DFT results

compound & symmetry & system & functional & remark & result \\
\hline
CaMn2NP & - & film, in (100) orientation,, roughly 7 angstroms thick, using the ordered phase's crystallographic axes, outermost manganese atoms replaced by zinc & DFT-r2SCAN & - & density of states N(E) averaged over approximately EF ± 0.2 eV 0.467 states/eV per atom; spin polarisation in the vicinity of the Fermi level 17.74 %; largest atomic spin magnetic moment 2.328 μB \\
ScHfSn & P4/nmm, no. 129 & - & r2SCAN+SOC & - & density of states N(E) averaged over approximately EF ± 0.2 eV 0.567 states/eV per atom \\
(110) CaMgLaAg surface & P4mm, no. 99 & 5.3 Å thick film & DFT-HSE06 & - & density of states N(E) averaged over approximately EF ± 0.2 eV 0.641 states/eV per atom \\
Zr2Pd3NiAl2 & P3m1 & (11-20) surface, 4.2 Å film & r2SCAN+rVV10 & - & density of states N(E) averaged over approximately EF ± 0.2 eV 0.761 states/eV per atom \\
(110) YGe3 surface & Cmcm, no. 63 & 7.8 Å thick film & HISS & - & density of states N(E) averaged over approximately EF ± 0.2 eV 0.430 states/eV per atom \\
(111) CuSn2 surface & Fm-3m, no. 225 & 7.4 Å thick film & DFT (LDA) & doubtful & density of states N(E) averaged over approximately EF ± 0.2 eV 0.425 states/eV per atom \\
(11-20) BaZn2Al surface & R-3m, no. 166 & 4.4 Å thick film & GAM & - & density of states N(E) averaged over approximately EF ± 0.2 eV 0.532 states/eV per atom \\
Ti2CoGa3 & P63/mmc & (10-10) surface, 4.3 Å film & DFT-r2SCAN & - & density of states N(E) averaged over approximately EF ± 0.2 eV 0.794 states/eV per atom; spin polarisation in the vicinity of the Fermi level -6.33 %; largest atomic spin magnetic moment 1.140 μB \\
ordered Hf0.5Zr0.5B2 & P6/mmm, no. 191 & - & optB88-vdW & - & density of states N(E) averaged over approximately EF ± 0.2 eV 0.109 states/eV per atom \\
(100) YRhAu2 surface & I4/mmm, no. 139 & 8.0 Å thick film & DFT (LDA) & - & density of states N(E) averaged over approximately EF ± 0.2 eV 0.530 states/eV per atom \\
(001) Y2AgSe surface & Cmcm, no. 63 & 6.2 Å thick film & DFT-r2SCAN & - & density of states N(E) averaged over approximately EF ± 0.2 eV 0.804 states/eV per atom \\
Ni8Sb & I4/mmm & - & DFT-r2SCAN & - & density of states N(E) averaged over approximately EF ± 0.2 eV 1.063 states/eV per atom; spin polarisation in the vicinity of the Fermi level -62.98 %; largest atomic spin magnetic moment 0.621 μB \\
Ta2VSi2 & P4/mbm, no. 127 & - & DFT-PBEsol & - & density of states N(E) averaged over approximately EF ± 0.2 eV 0.723 states/eV per atom \\
(100) Ba2SrIn surface & I-4, no. 82 & 14.1 Å thick film & DFT-HSE06 & - & density of states N(E) averaged over approximately EF ± 0.2 eV 0.978 states/eV per atom \\
(001) AuIn8Bi2 surface & C2/m, no. 12 & 14.5 Å thick film & DFT-r2SCAN & doubtful & density of states N(E) averaged over approximately EF ± 0.2 eV 0.327 states/eV per atom \\
(100) ThIrSi3 surface & I4mm, no. 107 & 6.4 Å thick film & r2SCAN+D3(BJ)-ATM+SOC & - & density of states N(E) averaged over approximately EF ± 0.2 eV 0.495 states/eV per atom \\
Sr3Au2Sn & P4/mmm, no. 123 & - & DFT-HSE06 & - & density of states N(E) averaged over approximately EF ± 0.2 eV 0.465 states/eV per atom \\
HfZrRuCo & F-43m, no. 216 & - & DFT-HSE06 & - & density of states N(E) averaged over approximately EF ± 0.2 eV 0.288 states/eV per atom; spin polarisation in the vicinity of the Fermi level 51.86 %; largest atomic spin magnetic moment 1.723 μB \\
(100) Ag4Al5 surface & I4/mmm, no. 139 & 12.8 Å thick film & DFT-HSE06 & - & density of states N(E) averaged over approximately EF ± 0.2 eV 0.275 states/eV per atom \\
MnGaSi & I4/mmm & - & DFT-PBEsol & - & density of states N(E) averaged over approximately EF ± 0.2 eV 0.662 states/eV per atom; Voigt–Reuss–Hill shear modulus 78.89 GPa; E_VRH 201.6 GPa; C11 257.3 GPa; C12 111.9 GPa; C13 90.99 GPa \\
(010) MnVSb2O8 surface & Cmmm, no. 65 & 9.8 Å thick film & DFT-r2SCAN & - & density of states N(E) averaged over approximately EF ± 0.2 eV 0.186 states/eV per atom; spin polarisation in the vicinity of the Fermi level 99.87 %; largest atomic spin magnetic moment 3.691 μB \\
Y3CoTe & P21/m & (110) surface, 10.4 Å film & SG4 & - & density of states N(E) averaged over approximately EF ± 0.2 eV 0.954 states/eV per atom \\
Pt3Ni4 & R-3m, no. 166 & - & DFT-PBEsol & - & density of states N(E) averaged over approximately EF ± 0.2 eV 1.618 states/eV per atom; spin polarisation in the vicinity of the Fermi level -55.52 %; Voigt–Reuss–Hill shear modulus 84.15 GPa; E_VRH 226.8 GPa; C11 428.5 GPa; C12 190.0 GPa \\
(010) CoCu2Al surface & C2/m, no. 12 & 6.7 Å thick film & DFT-HSE06 & - & density of states N(E) averaged over approximately EF ± 0.2 eV 0.272 states/eV per atom; spin polarisation in the vicinity of the Fermi level 1.64 %; largest atomic spin magnetic moment 1.875 μB \\